tetragonal VOF (vanadium(III) oxyfluoride) in P41212, #92 by classical Monte Carlo in a field (on HSE06's couplings and r2SCAN+U's moments) => maximum volumetric magnetic entropy change for a field change of 5 T 60 mJ/(cm³ K), maximum magnetic entropy change for a field change of 5 T 13.9 J/(kg K)
thiospinel zinc thiochromite by classical Monte Carlo in a field (on HSE06's couplings and r2SCAN's moments) => maximum volumetric magnetic entropy change for a field change of 5 T 38 mJ/(cm³ K), maximum magnetic entropy change for a field change of 5 T 9.6 J/(kg K)